{"formula": "aqueous [ZrBr(OH)3(H2O)2]", "case": "octahedral, singlet", "xc": "B3LYP-D4/C-PCM with 12 explicit outer waters", "average Zr–Br bond length [Å]": 2.818, "mean Zr–OH bond distance [Å]": 2.003, "mean Zr–O(aqua) distance [Å]": 2.300, "number of hydrogen bonds donated to outer-sphere water molecules": 6, "H-bond count with outer waters (solute as acceptor)": 4}